Relaxed structures from a DFT study of one triplet O2 molecule in amorphous TiO2

They can include metastable forms, forms that only their symmetry keeps from distorting, and reference structures, such as a clean host or a free molecule. Many lattices were held, and may come from another functional. Learned potentials proposed many of the starting structures, and made any amorphous part.

A cell of the film with one added O2 (74 O and 36 Ti atoms, net moment 2 μB), relaxed in r2SCAN+rVV10:
110
Lattice="10.5975 0.0879 -0.1229 0.0894 10.5452 -0.0913 -0.128 -0.0892 11.1248" pbc="T T T"
Ti 2.954 2.215 0.03
O 5.26 6.206 -0.044
O 9.822 7.137 -0.002
O 8.869 9.564 0.04
Ti 6.625 4.913 0.093
Ti 10.614 8.704 0.123
O 10.55 4.639 0.382
O 7.134 1.025 0.62
O 3.673 3.997 0.68
O 1.375 2.345 0.924
O 4.001 8.537 0.938
Ti 10.337 1.434 1
O 4.365 1.616 1.082
O 6.633 8.27 1.202
O 0.746 10.271 1.181
O 6.807 3.481 1.25
Ti 7.791 9.866 1.449
Ti 2.679 6.982 1.551
O 1.086 7.951 1.673
Ti 5.904 1.826 1.922
O 7.201 5.787 2.02
Ti 0.614 4.061 2.098
O 1.964 5.37 2.135
O 9.063 0.468 2.256
O 9.898 2.75 2.288
O 6.012 10.558 2.439
O 4.181 6.157 2.517
Ti 4.491 9.434 2.47
Ti 1.446 9.582 2.83
O 2.99 0.093 2.867
Ti 3.548 4.405 2.943
O 5.114 3.408 3.04
O 8.288 8.791 2.984
Ti 6.825 4.286 3.132
Ti 7.006 7.323 3.106
O 2.978 8.244 3.128
O 2.161 3.112 3.227
O 7.307 2.255 3.411
O 10.459 5.065 3.411
Ti 8.973 1.659 3.643
O 5.402 8.2 3.647
O 0.781 0.665 3.838
Ti 2.386 1.555 4.167
O 0.422 8.762 4.161
O 6.049 5.773 4.29
Ti 3.989 6.931 4.312
O 8.08 4.429 4.479
O 8.124 7.133 4.62
O 3.542 4.973 4.679
O 4.085 1.343 4.848
Ti 9.201 8.677 4.795
O 8.905 0.268 5.003
O 9.96 2.704 4.98
Ti 9.988 4.527 5.025
O 2.235 6.881 4.991
O 6.259 10.158 5.364
O 3.162 9.441 5.513
Ti 1.599 8.517 5.804
O 1.741 1.97 5.891
Ti 7.194 5.589 5.86
O 10.344 7.677 5.993
Ti 4.552 0.129 6.093
O 4.339 6.796 6.226
Ti 0.011 1.148 6.307
O 0.911 4.979 6.355
O 9.039 5.438 6.432
Ti 2.831 5.551 6.488
O 8.319 9.023 6.455
O 0.715 10.071 6.471
Ti 7.507 0.268 6.555
O 6.07 1.514 6.959
O 3.328 3.826 7.015
O 6.505 4.296 6.976
O 6.678 7.075 6.958
O 8.943 1.481 7.18
Ti 10.474 6.365 7.267
O 1.836 7.356 7.391
O 4.891 9.292 7.533
O 3.451 0.891 7.649
Ti 2.424 2.404 7.66
Ti 4.897 7.492 7.887
O 0.608 2 8.04
Ti 7.736 8.157 8.072
Ti 6.078 2.956 8.16
O 10.058 9.465 8.362
O 7.469 10.131 8.429
O 3.628 5.948 8.484
O 9.072 7.065 8.466
Ti 9.492 2.411 8.789
O 9.609 4.125 8.752
O 10.451 10.435 8.995
O 7.498 2.359 9.111
O 0.698 5.932 9.105
Ti 4.128 10.337 9.134
Ti 2.136 7.197 9.306
O 6.308 7.643 9.255
O 5.194 1.428 9.359
O 3.79 8.302 9.422
O 2.768 3.207 9.522
O 5.447 4.049 9.72
Ti 6.744 0.671 9.926
Ti 9.742 5.516 10.146
O 1.156 8.472 10.088
O 2.715 0.52 10.202
Ti 3.731 4.739 10.193
O 7.904 5.264 10.349
O 5.553 9.851 10.353
O 9.567 1.742 10.528
O 2.598 6.237 10.893
Ti 5.352 7.979 10.896

A cell of the film with one added O2 (74 O and 36 Ti atoms, net moment 2 μB), relaxed in r2SCAN+rVV10:
110
Lattice="10.5975 0.0879 -0.1229 0.0894 10.5452 -0.0913 -0.128 -0.0892 11.1248" pbc="T T T"
O 5.217 6.211 -0.064
O 9.985 7.158 -0.126
Ti 2.967 2.238 0.005
Ti 10.598 8.794 -0.037
O 8.815 9.502 0.04
Ti 6.619 4.93 0.111
O 10.547 4.603 0.432
O 7.168 1.024 0.644
O 3.649 4.042 0.656
O 1.35 2.337 0.875
O 3.98 8.555 0.93
Ti 10.314 1.386 0.965
O 4.396 1.672 1.052
O 0.771 10.299 1.101
O 6.841 3.473 1.235
O 6.581 8.264 1.238
Ti 2.659 6.979 1.522
O 1.143 8.048 1.53
Ti 7.762 9.851 1.475
Ti 5.918 1.841 1.925
O 7.018 5.78 2.005
Ti 0.73 3.918 2.089
O 1.94 5.378 2.128
O 9.878 2.72 2.249
O 9.411 6.499 2.225
O 9.089 0.404 2.256
O 5.992 10.566 2.431
O 4.176 6.18 2.511
Ti 4.494 9.413 2.469
Ti 1.461 9.605 2.78
O 3.016 0.094 2.857
Ti 3.592 4.428 2.93
O 5.147 3.409 3.043
O 8.19 8.824 3.042
O 2.292 3.041 3.133
Ti 6.857 4.28 3.142
O 10.19 6.941 3.058
Ti 6.93 7.321 3.145
O 2.946 8.243 3.124
O 7.356 2.246 3.417
Ti 9.019 1.628 3.636
O 0.794 0.738 3.716
O 0.167 4.597 3.727
O 5.362 8.203 3.692
Ti 2.408 1.538 4.165
O 0.47 8.914 4.181
O 6.052 5.728 4.316
Ti 3.925 6.93 4.319
O 8.176 4.497 4.427
O 3.507 4.983 4.661
O 8.019 7.178 4.682
Ti 9.172 8.684 4.813
O 4.114 1.352 4.852
O 8.921 0.228 5.029
O 2.194 6.887 5.006
O 9.889 2.6 5.084
Ti 10.019 4.407 5.145
O 6.272 10.148 5.372
O 3.135 9.497 5.522
Ti 1.584 8.569 5.784
O 1.715 1.915 5.897
Ti 7.212 5.607 5.874
O 10.338 7.646 5.888
Ti 4.575 0.152 6.103
O 4.312 6.823 6.218
Ti 0.014 1.072 6.416
O 0.917 4.954 6.449
O 9.035 5.446 6.491
Ti 2.799 5.562 6.511
O 8.338 9.021 6.488
Ti 7.518 0.255 6.555
O 0.664 9.989 6.653
O 6.093 1.503 6.974
O 3.331 3.826 6.994
O 6.539 4.27 6.974
O 6.658 7.054 6.988
O 8.942 1.446 7.236
Ti 10.46 6.419 7.268
O 1.802 7.355 7.368
O 4.905 9.305 7.54
O 3.483 0.925 7.658
Ti 2.433 2.413 7.651
Ti 4.876 7.495 7.884
O 0.622 1.935 8.091
Ti 7.708 8.191 8.091
Ti 6.098 2.962 8.18
O 9.131 7.236 8.433
O 3.591 5.975 8.463
O 7.515 10.13 8.46
Ti 9.502 2.353 8.811
O 9.633 4.08 8.823
O 0.691 5.946 9.092
Ti 4.153 10.354 9.137
O 7.513 2.378 9.156
Ti 2.058 7.297 9.275
O 6.272 7.636 9.266
O 5.229 1.427 9.374
O 3.752 8.334 9.419
O 2.775 3.222 9.504
O 5.44 4.079 9.703
O 0.958 8.653 9.764
Ti 6.785 0.672 9.95
O 2.74 0.539 10.208
Ti 3.723 4.794 10.17
Ti 9.789 5.448 10.18
O 9.605 1.435 10.41
O 7.924 5.331 10.425
O 5.568 9.854 10.363
O 2.547 6.312 10.853
Ti 5.328 7.987 10.899

A cell of the film with one added O2 (74 O and 36 Ti atoms, net moment 2 μB), relaxed in r2SCAN+rVV10:
110
Lattice="10.5975 0.0879 -0.1229 0.0894 10.5452 -0.0913 -0.128 -0.0892 11.1248" pbc="T T T"
Ti 5.43 8.167 -0.105
Ti 2.963 2.346 0.012
O 9.844 7.121 -0.002
Ti 10.474 8.76 -0.047
O 8.733 9.549 -0.009
O 5.231 6.26 0.098
Ti 6.681 5.029 0.169
O 10.453 4.54 0.437
O 7.246 1.106 0.623
O 1.344 2.304 0.838
O 3.517 4.079 0.764
Ti 10.328 1.435 0.912
O 4.455 1.688 0.873
O 4.024 8.633 1.045
O 0.601 10.262 1.078
O 6.669 8.248 1.219
O 6.925 3.559 1.273
Ti 7.73 9.893 1.49
Ti 2.649 7.111 1.598
O 1.029 8.029 1.555
Ti 5.958 1.917 1.8
O 1.862 5.462 2.147
O 7.141 5.837 2.091
Ti 0.579 4.083 2.183
O 9.07 0.412 2.285
O 9.909 2.696 2.3
O 5.866 0.06 2.399
O 2.653 0.252 2.401
O 4.061 6.295 2.646
Ti 4.279 9.773 2.637
Ti 1.287 9.545 2.748
Ti 3.472 4.488 2.834
O 5.051 3.465 2.856
O 8.14 8.861 3.076
O 2.125 3.118 3.162
Ti 6.767 4.327 3.164
Ti 6.861 7.394 3.173
O 2.826 8.478 3.171
O 7.289 2.245 3.361
O 10.353 5.043 3.442
Ti 8.961 1.656 3.632
O 5.299 8.34 3.721
O 0.754 0.638 4.008
Ti 2.349 1.491 4.061
O 0.309 8.723 4.142
O 5.957 5.844 4.331
O 3.905 0.399 4.388
Ti 3.963 7.061 4.49
O 7.966 4.409 4.556
O 8.052 7.127 4.637
O 3.46 4.841 4.67
Ti 9.134 8.652 4.805
O 2.139 6.77 4.854
O 8.942 0.256 5.017
O 9.958 2.674 5.018
Ti 9.879 4.49 5.07
O 5.654 3.172 5.245
O 4.622 2.543 5.41
O 6.287 10.33 5.531
O 3.364 8.781 5.632
O 1.981 1.86 5.839
Ti 1.469 8.27 5.793
Ti 7.131 5.647 5.93
O 10.321 7.582 5.992
Ti 4.55 10.204 5.956
Ti 0.238 1.05 6.212
O 0.796 4.893 6.326
Ti 2.726 5.322 6.302
O 4.273 6.529 6.332
O 8.96 5.429 6.488
O 8.382 9.014 6.487
O 0.933 9.97 6.464
Ti 7.689 0.33 6.577
O 6.619 7.181 6.93
O 6.735 1.87 7.016
O 9.254 1.336 7.247
O 3.202 3.793 7.158
O 6.486 4.539 7.239
Ti 10.448 6.285 7.344
O 3.731 0.783 7.398
O 1.792 7.144 7.37
O 5.066 9.227 7.585
Ti 2.607 2.239 7.914
O 0.826 1.962 8
Ti 4.887 7.383 7.985
Ti 7.689 8.2 8.095
Ti 6.333 3.043 8.313
O 9.088 7.195 8.441
O 7.624 10.142 8.457
O 9.761 4.114 8.745
O 3.71 6.035 8.746
Ti 9.681 2.362 8.757
Ti 4.279 10.355 9.035
O 5.425 1.442 9.204
O 0.682 5.955 9.182
O 7.733 2.417 9.306
Ti 2.059 7.309 9.315
O 6.242 7.57 9.304
O 3.682 8.461 9.377
O 2.841 3.358 9.567
O 2.816 0.865 9.756
O 0.882 8.611 9.78
Ti 6.936 0.691 9.922
O 5.474 4.072 9.931
Ti 9.759 5.454 10.205
O 9.767 1.383 10.312
Ti 3.805 4.906 10.271
O 7.91 5.298 10.292
O 5.618 9.89 10.341
O 2.541 6.443 10.952

A cell of the film with one added O2 (74 O and 36 Ti atoms, net moment 2 μB), relaxed in r2SCAN+rVV10:
110
Lattice="10.5975 0.0879 -0.1229 0.0894 10.5452 -0.0913 -0.128 -0.0892 11.1248" pbc="T T T"
Ti 3.048 2.173 0.013
O 5.245 6.164 -0.024
O 9.917 7.158 0.003
Ti 10.578 8.803 -0.023
O 8.803 9.54 -0.022
Ti 6.652 4.943 0.139
O 7.17 1.024 0.649
O 3.659 3.981 0.624
O 10.047 4.639 0.699
O 4.022 8.532 0.923
Ti 10.42 1.419 0.994
O 1.459 2.209 0.971
O 4.398 1.579 1.075
O 0.731 10.232 1.137
O 6.653 8.208 1.192
O 6.827 3.466 1.26
Ti 2.672 6.962 1.492
O 1.134 7.985 1.53
Ti 7.788 9.837 1.465
Ti 5.946 1.807 1.935
O 1.899 5.329 2.022
O 7.2 5.753 2.048
O 9.076 0.407 2.252
Ti 0.464 4.147 2.253
O 9.944 2.677 2.352
O 6.026 10.509 2.408
O 4.145 6.113 2.482
Ti 4.481 9.405 2.47
O 2.976 0.051 2.831
Ti 1.439 9.514 2.795
Ti 3.501 4.362 2.874
O 5.093 3.382 3.016
O 8.273 8.752 2.992
Ti 6.989 7.29 3.124
O 2.958 8.199 3.105
Ti 6.806 4.251 3.162
O 2.101 3.117 3.264
O 7.321 2.212 3.412
Ti 9.004 1.601 3.643
O 10.418 5.124 3.558
O 5.379 8.158 3.643
O 0.774 0.624 3.789
Ti 2.366 1.516 4.13
O 0.424 8.736 4.135
O 6.014 5.724 4.293
Ti 3.952 6.874 4.283
O 8.037 4.372 4.541
O 3.494 4.954 4.613
O 8.093 7.086 4.629
O 4.094 1.281 4.791
Ti 9.188 8.618 4.794
O 8.946 0.231 5.023
O 9.961 2.657 5.027
O 2.193 6.839 4.974
Ti 9.92 4.472 5.146
O 6.3 10.161 5.324
O 3.15 9.407 5.506
Ti 1.588 8.499 5.789
O 1.759 1.816 5.875
Ti 7.127 5.544 5.896
O 10.33 7.615 5.936
Ti 4.579 0.095 6.046
O 4.305 6.745 6.203
Ti 0.027 1.049 6.337
O 0.836 4.951 6.407
O 8.314 8.992 6.436
Ti 7.545 0.247 6.538
O 8.967 5.409 6.524
Ti 2.765 5.533 6.45
O 0.661 9.956 6.582
O 3.227 3.8 6.907
O 6.639 7.042 6.942
O 6.126 1.494 6.954
O 6.447 4.255 7.011
O 8.971 1.451 7.213
Ti 10.412 6.389 7.292
O 1.831 7.309 7.359
O 4.967 9.254 7.493
O 3.541 0.847 7.609
Ti 2.478 2.34 7.631
Ti 4.864 7.457 7.858
O 0.647 1.925 8.014
Ti 7.673 8.185 8.054
Ti 6.124 2.886 8.207
O 9.089 7.257 8.446
O 7.549 10.108 8.428
O 3.588 5.902 8.479
Ti 9.541 2.378 8.799
O 9.515 4.12 8.834
O 0.603 6.035 9.115
Ti 4.194 10.31 9.096
O 7.56 2.312 9.154
O 6.248 7.575 9.236
Ti 2.061 7.29 9.277
O 5.299 1.364 9.362
O 3.172 3.06 9.383
O 3.751 8.328 9.366
O 5.551 4.053 9.756
O 0.95 8.636 9.795
Ti 6.85 0.617 9.956
O 0.938 3.248 10.014
Ti 3.829 4.749 10.123
O 2.782 0.492 10.152
O 7.839 5.474 10.327
Ti 9.668 5.506 10.275
O 5.615 9.8 10.35
O 9.677 1.498 10.44
O 1.236 4.331 10.53
O 2.616 6.352 10.829
Ti 5.373 7.969 10.896

A cell of the film with one added O2 (74 O and 36 Ti atoms, net moment 2 μB), relaxed in r2SCAN+rVV10:
110
Lattice="10.5975 0.0879 -0.1229 0.0894 10.5452 -0.0913 -0.128 -0.0892 11.1248" pbc="T T T"
O 5.282 6.255 -0.027
Ti 2.983 2.263 0.051
Ti 6.653 4.973 0.109
O 9.807 7.136 0.093
O 8.837 9.58 0.061
Ti 10.574 8.712 0.157
O 10.595 4.647 0.379
O 7.158 1.092 0.644
O 3.689 4.044 0.698
O 1.393 2.367 0.931
O 4 8.584 0.948
Ti 10.355 1.462 0.982
O 4.392 1.679 1.114
O 0.743 10.297 1.177
O 6.832 3.545 1.272
O 6.611 8.328 1.25
Ti 7.784 9.918 1.48
Ti 2.687 7.032 1.568
O 1.093 7.991 1.701
Ti 5.93 1.887 1.948
O 7.226 5.849 2.044
Ti 0.643 4.087 2.115
O 1.977 5.417 2.151
O 9.079 0.513 2.257
O 9.911 2.792 2.269
O 4.197 6.21 2.532
Ti 4.513 9.475 2.477
O 5.94 0.074 2.557
Ti 1.46 9.626 2.833
O 3.009 0.136 2.869
Ti 3.568 4.459 2.958
O 8.304 8.845 3.003
O 5.14 3.471 3.063
Ti 7.018 7.381 3.133
O 2.996 8.295 3.145
O 2.186 3.155 3.231
Ti 6.85 4.348 3.153
O 7.338 2.321 3.428
O 10.477 5.097 3.422
Ti 9.002 1.713 3.637
O 5.412 8.258 3.678
O 0.797 0.719 3.831
Ti 2.412 1.591 4.167
O 0.442 8.821 4.169
O 6.068 5.834 4.312
Ti 4.006 6.983 4.329
O 8.1 4.497 4.51
O 3.553 5.029 4.692
O 8.136 7.202 4.651
O 4.117 1.385 4.85
Ti 9.227 8.739 4.816
O 8.918 0.333 5.006
O 9.99 2.768 4.972
Ti 10.007 4.59 5.045
O 2.256 6.943 5.015
O 6.281 10.195 5.402
O 3.163 9.518 5.542
Ti 1.611 8.581 5.824
O 1.772 1.991 5.89
Ti 7.213 5.657 5.886
O 10.369 7.714 5.982
Ti 4.57 0.193 6.116
O 4.36 6.85 6.246
Ti 0.02 1.207 6.298
O 0.931 5.041 6.372
O 9.055 5.506 6.471
Ti 2.843 5.611 6.504
O 8.39 9.103 6.497
O 0.68 10.114 6.472
Ti 7.529 0.328 6.566
O 6.082 1.577 6.97
O 3.35 3.879 7.018
O 6.522 4.361 7.003
O 6.709 7.147 6.98
O 8.955 1.559 7.178
Ti 10.487 6.438 7.29
O 1.841 7.421 7.418
O 4.9 9.341 7.553
O 3.467 0.949 7.679
Ti 2.442 2.468 7.659
Ti 4.918 7.544 7.91
O 0.61 2.123 8.006
Ti 7.759 8.244 8.093
Ti 6.096 3.013 8.177
O 7.466 10.19 8.435
O 3.64 5.991 8.497
O 9.158 7.242 8.498
Ti 9.499 2.477 8.783
O 9.591 4.192 8.779
O 10.064 10 8.762
O 0.575 10.425 9.01
O 7.519 2.417 9.13
O 0.72 5.951 9.122
Ti 4.167 10.389 9.155
Ti 2.152 7.227 9.328
O 6.324 7.694 9.276
O 5.227 1.478 9.381
O 3.805 8.347 9.446
O 2.796 3.244 9.535
O 5.47 4.1 9.74
Ti 6.779 0.729 9.952
O 1.127 8.437 10.14
Ti 3.754 4.783 10.21
Ti 9.78 5.552 10.18
O 2.774 0.556 10.254
O 7.927 5.329 10.361
O 5.587 9.9 10.379
O 9.618 1.681 10.469
O 2.624 6.272 10.914
Ti 5.36 8.03 10.912
